DFT results

formula, case, method, remark, ¹⁷O QCC (C_Q) [MHz]
melt-quenched amorphous InGaZnO4 (quench rate 270 K/ps), "O atom (bonded to 2 In and 2 Zn; 3.52 Å from the defect) at interstitial H (charge -1; as a hydroxyl; nearest metals Zn at 2.5 Å, Ga at 2.6 Å, Zn at 2.6 Å, Ga at 2.8 Å and In at 2.8 Å)", HSE06 on r2SCAN geometries, "such values missed their lab check; a learned potential made the glass; it may ionize in a larger cell; metals trap two of the electrons, and in HSE06 such forms are almost never as stable as charge +1", 2.08